Computed values

TiN(111), with a full layer of O in the places of the next N, and H on one O in three, reaction O-H* + Ru(EtCp)2 → O-Ru(EtCp)* + EtCpH (Ru(EtCp)2 = bis(ethylcyclopentadienyl)ruthenium) at a full inhibitor layer of 3-hexyne (bound by hexyne + H* → C6H11*; 3.1 per nm²), less one molecule per cell,, 1.62 nm² cell, gas at 10 Pa by transition-state theory on optB88-vdW//r²SCAN+rVV10 (remark: not checked against measurements; a higher saddle may lie on the way; no saddle was found; the products lie above the transition state; with estimated vibrations) -> log10 of the reactive uptake coefficient at 250 °C -16.0